{"formula": "Ca2Fe2O7", "sg": "Fd-3m", "xc": "r2SCAN+U", "C11 [GPa]": 235, "C12 [GPa]": 97.0, "C44 [GPa]": 96.2}
{"formula": "Tl₂CdCoF₆", "sg": "R3̄m", "xc": "r2SCAN+U", "spacing between the uppermost valence band and the next one of like spin [eV]": 0.00}
{"formula": "Mg₄RuIrSi₂", "sg": "P6̄m2", "case": "99Ru Mössbauer spectrum", "xc": "r2SCAN", "δIS (Ru, rel. to Ru metal) [mm/s]": -0.18, "quadrupole coupling eQV_zz at the Ru site [mm/s]": -0.76, "Vzz(Ru) [×10²¹ V/m²]": -9.75, "electric field gradient asymmetry η at the ruthenium nucleus": 0.00}
{"formula": "WMo₂Se₄S₂", "sg": "P3m1", "xc": "r2SCAN+rVV10", "Vzz(W) [×10²¹ V/m²]": -19.1, "electric field gradient asymmetry η at the tungsten nucleus": 0.00}